First-principles data

| compound | symmetry | system | functional | remark | W_sep(with Bi) − W_sep(pure) per Bi atom for rigid cleavage [eV] | ideal cleavage strength (rigid separation, estimated at the opening where the r2SCAN stress peaks) [GPa] | relative change in cohesive strength vs. the pure crystal (estimated at the r2SCAN peak-stress separation) [%] |
|---|---|---|---|---|---|---|---|
| Rh | Fm-3m | cleavage through a sheet of Bi on Rh sites in the (111) plane, 4.0 Bi per nm² or 1 per 4 primitive cells of the plane, neutral cell, cut between atomic planes 2.19 Å apart | r²SCAN+rVV10 on r²SCAN geometries | not checked against measurements | -1.84 | 28.1 | -24.3 |